Simulation summary

| Formula | Symmetry | Method | Volume [Å^3/atom] |
|---|---|---|---|
| tetragonal La8MgHf15Ir16 | P-4m2, tetragonal | r2SCAN meta-GGA | 22.3 |
| Cd2OS | I-42d | r2SCAN meta-GGA | 20.3 |